KLaF4 (potassium lanthanum fluoride) (space group P4/mmm) (keeping the RbLaF4 lattice) was studied in r²SCAN, where its average distance from each atom to its closest neighbor equals 2.512 Å and its average nearest-neighbor distance at the 8-coordinate K site equals 2.800 Å.
Sr2CaNi3Si6 (space group C2/m) was studied in r²SCAN, where its mass density equals 4.200 g/cc, its average distance from each atom to its closest neighbor equals 2.526 Å, its lattice constant a equals 6.742 Å, its lattice parameter b equals 11.68 Å, its lattice parameter c equals 6.058 Å and its lattice parameter β (conventional cell) equals 111.8 deg.